compound; space group; case; method; remark; effective mass of electrons [mₑ]
CsRbSn2O3; No. 166; sheared by +3.6% between the [1-100] and [0001] axes; LDA; doubtful: the result may have an error that comes from the set-up or the analysis; 0.22
Zn2Pb4I11Br; Pm; -; LDA; -; 0.32
RbKLiP; No. 186; -; LDA; doubtful: it relaxed to a cell whose proportions differ from the given one's by over 8%; 0.19
Mg2CdZnS4; No. 8; external pressure of 3 GPa; PBEsol; -; 0.19
C3H7NO2Te; No. 19; -; r2SCAN+D3(BJ); doubtful; 3.51
K3AuGe4; No. 59; -; r2SCAN; -; 0.58
bismuth diselenide; No. 12; -; rMS-RPBEl; doubtful; 0.21
He; Fm-3m; -; LDA; -; 1.10
C4H3IN2; Pnma; -; rVV10; -; 1.02
RbCdCl2Br; No. 123; under uniaxial strain of -1% in the [001] direction; r2SCAN; -; 0.24
RhTeBr; No. 156; -; HSE06; -; 0.84
C3H9ClSi; No. 11; external pressure of 1 GPa; BLYP+D3; -; 0.57
ilmenite-type zinc metatitanate; -; under uniaxial strain of -1% in the [0001] direction; LDA; -; 3.19
BaHfS3; R-3; -; LDA; -; 0.76
K4In4As3P; No. 1; -; r2SCAN+SOC; -; 0.21
SbIn3O6; P21/m; -; r2SCAN; -; 0.46
Ti4Rh4Sb3As; No. 215; -; r2SCAN; -; 0.61
Cs4Mg2Cd2Sb3As; Fmm2; at 1 GPa; PBEsol; doubtful: the gap is so narrow that the bands may be inverted; 0.19
AgSbS16F6; No. 15; external pressure of 2 GPa; rVV10; doubtful: two programs disagree under rVV10; 3.36
HfPd2O6; P-31m; -; mBEEF; -; 0.63
AgCd2InSe4; No. 8; -; mTASK; -; 0.15
HgMg3S3Te; No. 156; -; r2SCAN; -; 0.20
Sb6TeO12; No. 148; -; r2SCAN; -; 2.00
C18H16Cl2N4O2Se2; No. 2; -; LDA; -; 2.59